Simulation summary

According to LDA, Hg8S6SeTe (Pm, no. 6) (remark: doubtful: it includes the strain energy of another functional's geometry) has a formation energy per atom of -0.23 eV/atom.
According to r2SCAN+rVV10, SnPt2MoTe8 (P2/m) has a formation energy per atom of -0.21 eV/atom.
At the MACE-MPA-0 (machine-learned potential) level, NaO6ScTa2 (Fm-3m, no. 225) shows a formation energy per atom of -2.64 eV/atom.
At the PET-OMat-S (machine-learned potential) level, CdMg7Si4 (P-43m, no. 215) shows a formation energy per atom of -0.11 eV/atom.
According to r2SCAN+SOC, Al3PtTa2 (R-3m, no. 166) has a formation energy per atom of -0.67 eV/atom.
At the PBEsol level, Ti3HfC4 (Cmmm) shows a formation energy per atom of -0.89 eV/atom.
According to BEEF-vdW, Cu3Te2 (Cmcm) has a formation energy per atom of 0.05 eV/atom.
At the HSE06 level, Al4As3GaP2 (R3m, no. 160) (remark: doubtful: it includes the strain energy of another functional's geometry) shows a formation energy per atom of -0.63 eV/atom.
According to r2SCAN, PtW8 (I4/mmm, no. 139) has a formation energy per atom of 0.11 eV/atom.
At the HSE06 level, Cu3In3Ni4 (P2/m, no. 10) (remark: doubtful: it includes the strain energy of another functional's geometry) shows a formation energy per atom of 0.03 eV/atom.
At the PET-OMat-S (machine-learned potential) level, Fe2PtTi3 (P4/mmm, no. 123) shows a formation energy per atom of -0.55 eV/atom.
According to MS2, MnPd (P4/mmm, no. 123) (remark: doubtful: the run may have ended in a false, metastable or unconverged electronic or spin state) has a formation energy per atom of -0.39 eV/atom.
At the r2SCAN level, LiS3Ta (R3c, no. 161) shows a formation energy per atom of -1.16 eV/atom.
At the SevenNet-0 (machine-learned potential) level, CsLaO6Ti2 (P4/mmm, no. 123) shows a formation energy per atom of -2.96 eV/atom.
According to AM05, W3Au (Pm-3n) has a formation energy per atom of 0.31 eV/atom.
At the LDA level, WMo3S2Se6 (P3m1) (remark: doubtful: it includes the strain energy of another functional's geometry) shows a formation energy per atom of -0.78 eV/atom.